[DFT-LDA] Al2B3N5 [No. 160], neutral Al-site vacancy (site 2 of 2), supercell size: 40 atoms (remark: doubtful): net spin magnetization integrated over the cell = 0.102 Bohr magnetons, maximum local spin moment = 0.016 Bohr magnetons
[DFT (PBEsol)] tin carbide [No. 186], neutral H at an interstitial site, supercell size: 32 atoms (remark: doubtful: the moment doesn't fit the electron count, so bands are partly filled on this k-mesh): net spin magnetization integrated over the cell = 0.889 Bohr magnetons, maximum local spin moment = 0.230 Bohr magnetons